Simulation summary

FrRb2Br3 (francium rubidium bromide) (P-3m1, trigonal), (10-10)-oriented surface, 17.1 Å film by DFT-HSE06 => surface energy 0.27 J/m2
HfPd9Sn2 (P4/mmm), neutral Pd vacancy (site 3 of 4), 24-atom cell, from the pure elements by MACE-MPA-0 (machine-learned potential) => defect formation energy 1.31 eV
PdZrMoSe6 (palladium zirconium molybdenum selenide) (Cm, monoclinic), sheet, 2 layers by HSEsol (remark: doubtful) => work function 5.82 eV
HfZr2TaSe8 (hafnium zirconium tantalum selenide) (P2/m, monoclinic), S(Se) (site 3 of 4), 1 in 16 by DFT (LDA) (remark: doubtful: it includes the strain energy of another functional's geometry) => energy of substitution -0.47 eV
Ta3NbO8F4 (Pmm2, orthorhombic) by SevenNet-0 (machine-learned potential) => formation enthalpy -2.95 eV per atom
TaMo4S10 (tantalum molybdenum sulfide) (Cm, monoclinic), neutral V(S) (site 7 of 10), 30-atom cell by TASK => mean density of states in a window of roughly ±0.4 eV centred on E_F 0.150 states/eV per atom
Ti2VC3 (titanium vanadium carbide) (I4/mmm, tetragonal), (100)-oriented surface, 6.0 Å film by DFT-HSE06 => work function 3.54 eV
CuAlSe2 (R3m), (11-20) surface, 7.9 Å film by DFT-HSE06 => calculated energy band gap 2.03 eV [lab value: bulk CuAlSe2 (chalcopyrite, I-42d): band gap 2.7 eV (298 K)]
MgRhCoSi (F-43m), (110) surface, 8.2 Å film by vdW-DF3-opt2 => work function 4.56 eV
Ba3Sr3Ta2N6 (barium strontium tantalum nitride) (Pm, monoclinic) by DFT-r2SCAN (remark: doubtful) => directionally averaged hole effective mass (harmonic mean) 1.565 m₀
ZrNbCAs (P-3m1, trigonal), neutral As(C) (next to 6 Nb), 32-atom cell by DFT-r2SCAN => mean density of states in a window of roughly ±0.4 eV centred on E_F 0.257 states/eV per atom
Sr2SbBr (R-3m, rhombohedral), (11-20)-oriented surface, 4.7 Å film by BEEF-vdW => surface energy 0.49 J/m2